Computed values

compound; space group; theory; modulus of rigidity (G) [GPa]; modulus of elasticity in tension [GPa]
GaAl5O9; Cc; r2SCAN; 152; 380